DFT results

When a C atom (in C2HF3O2; bonded to 3 F and C) of reacted CF3COOH (turned into C3H4F3O2 (with CH3 from the slab, on Si)) on α-cristobalite SiO2(101) slab terminated by 2.4 Me3SiO and 2.4 OH groups per nm² of surface (areal coverage of 0.61 per square nanometer) is calculated with r2SCAN on r2SCAN+rVV10 geometries (remark: one of several forms of this termination; other products may be lower), the Bader atomic charge q(C) in the electronic ground state is 1.82 e, the Bader charge on C in the core-hole state, including the charge of the hole is 0.91 e and the change in adsorbate Bader electron population from the ground state to the core-hole state (overestimates electron transfer) is 0.23.

When a C atom (bonded to 3 H and C; one of 4 alike) of intact adsorbed SiH3(NiPr2) on bare Ru(0001) (coverage 0.99 per nm²) is calculated with r2SCAN on r2SCAN+rVV10 geometries (remark: at best metastable, as a reacted form is lower), the Bader atomic charge q(C) in the electronic ground state is -0.01 e, the Bader charge on C in the core-hole state, including the charge of the hole is -1.14 e, the change in adsorbate Bader electron population from the ground state to the core-hole state (overestimates electron transfer) is 0.38 and the peak-to-peak variation of the initial-state carbon 1s shift among like atoms is 0.25 eV.